First-principles data

HSE06@PBE run on InGa2N3 (P3m1), +2% biaxial strain in the (0001) plane finished: calculated bandgap = 1.4 eV
PBE0 run on ScHO2 (P21/m) finished: calculated bandgap = 6.5 eV